Computed values

## Li4InAsO6 (space group C2)
r2SCAN results
nearest neighbours (As–O): 1.85 Å
nearest neighbours (Li–O): 1.97 Å
nearest neighbours (In–O): 2.15 Å

## Sr2Ru3O8 (space group C2/m)
r2SCAN results
nearest neighbours (Ru–O): 1.97 Å
nearest neighbours (Sr–O): 2.44 Å

## Hf4ScN5 (space group I4/m)
r2SCAN results
nearest neighbours (Hf–N): 2.25 Å
nearest neighbours (Sc–N): 2.26 Å

## V6MgO15 (space group Cm)
r2SCAN results
nearest neighbours (V–O): 1.56 Å
nearest neighbours (Mg–O): 1.95 Å

## Na2PaBr6 (space group P42/mnm)
r2SCAN+rVV10 results
nearest neighbours (Pa–Br): 2.81 Å
nearest neighbours (Na–Br): 2.91 Å

## AlAu2Ba6 (space group Fmmm)
r2SCAN+rVV10 results
nearest neighbours (Ba–Au): 3.37 Å
nearest neighbours (Ba–Al): 3.48 Å

## GaMnGe (space group P4/nmm)
r2SCAN results
nearest neighbours (Ga–Ge): 2.50 Å
nearest neighbours (Mn–Ge): 2.61 Å

## FeTa2O6 (space group P42/mnm)
r2SCAN+U results
nearest neighbours (Ta–O): 1.97 Å
nearest neighbours (Fe–O): 2.10 Å

## Sr4Ti3O10 (space group I4/mmm)
r2SCAN results
nearest neighbours (Ti–O): 1.95 Å
nearest neighbours (Sr–O): 2.49 Å

## Cu2GeTe3 (space group Imm2)
r2SCAN+rVV10 results
nearest neighbours (Cu–Te): 2.54 Å
nearest neighbours (Ge–Te): 2.60 Å

## Cu2GeSe3 (space group Cc)
r2SCAN results
nearest neighbours (Ge–Se): 2.37 Å
nearest neighbours (Cu–Se): 2.39 Å

## anosovite-type tantalum(V) nitride
r2SCAN results
nearest neighbours (Ta–N): 1.95 Å

## dibarium trisilicate (Ba2Si3O8) (space group P21)
r2SCAN results
nearest neighbours (Si–O): 1.58 Å
nearest neighbours (Ba–O): 2.66 Å

## AlHg2AgTe4 (space group I-42m)
r2SCAN+rVV10 results
nearest neighbours (Al–Te): 2.63 Å
nearest neighbours (Ag–Te): 2.78 Å
nearest neighbours (Hg–Te): 2.82 Å

## RuNbSi (space group Ima2)
r2SCAN results
nearest neighbours (Ru–Si): 2.44 Å
nearest neighbours (Nb–Si): 2.57 Å

## Rh2CoSe4 (space group C2/m)
r2SCAN results
nearest neighbours (Rh–Se): 2.47 Å
nearest neighbours (Co–Se): 2.54 Å

## In2Te5(I) (space group Cc)
r2SCAN+rVV10 results
nearest neighbours (In–Te): 2.75 Å
nearest neighbours (Te–Te): 2.91 Å

## black zinc diphosphide
r2SCAN results
nearest neighbours (P–P): 2.19 Å
nearest neighbours (Zn–P): 2.33 Å

## perovskite IrSrO3 (space group Pnma)
r2SCAN results
nearest neighbours (Ir–O): 2.02 Å
nearest neighbours (Sr–O): 2.43 Å

## Lu2Sn2O7 (space group Fd-3m)
r2SCAN results
nearest neighbours (Sn–O): 2.04 Å
nearest neighbours (Lu–O): 2.23 Å

## Ti4AlN3 (space group P63/mmc)
r2SCAN results
nearest neighbours (Ti–N): 2.07 Å
nearest neighbours (Al–Ti): 2.82 Å

## Ba2O (space group P4/nmm)
r2SCAN+rVV10 results
nearest neighbours (Ba–O): 2.44 Å

## germanium telluride (GeTe) (space group Pnma)
r2SCAN+rVV10 results
nearest neighbours (Ge–Te): 2.74 Å

## Cr3P (space group I-4)
r2SCAN results
nearest neighbours (Cr–P): 2.38 Å

## N-Nb2O5 (space group C2/m)
r2SCAN results
nearest neighbours (Nb–O): 1.75 Å

## PdCaCl6 (space group P-31c)
r2SCAN+rVV10 results
nearest neighbours (Pd–Cl): 2.34 Å
nearest neighbours (Ca–Cl): 2.71 Å

## FeMnY2 (space group R3m)
r2SCAN+rVV10 results
nearest neighbours (Mn–Fe): 2.25 Å
nearest neighbours (Y–Fe): 2.98 Å
nearest neighbours (Y–Mn): 3.01 Å

## Be2PN3 (space group Cmc21)
r2SCAN results
nearest neighbours (P–N): 1.61 Å
nearest neighbours (Be–N): 1.72 Å

## NiCeSi2 (space group Cmcm)
r2SCAN results
nearest neighbours (Ni–Si): 2.30 Å
nearest neighbours (Ce–Si): 3.08 Å

## InTeO3Cl (space group P21/c)
r2SCAN+rVV10 results
nearest neighbours (Te–O): 1.90 Å
nearest neighbours (In–O): 2.11 Å
nearest neighbours (In–Cl): 2.59 Å

## Sr2FeWO6 (space group P21/c)
r2SCAN+U results
nearest neighbours (W–O): 1.92 Å
nearest neighbours (Fe–O): 2.06 Å
nearest neighbours (Sr–O): 2.54 Å

## weberite-type TaGd3O7 (space group C2221)
r2SCAN results
nearest neighbours (Ta–O): 1.93 Å
nearest neighbours (Gd–O): 2.24 Å